First-principles data

Zr6AuSn in Pm-3, neutral Zr vacancy, 32-atom cell, from the pure elements; r²SCAN+SOC (remark: doubtful: it includes the strain energy of another functional's geometry); ΔEf: 2.49 eV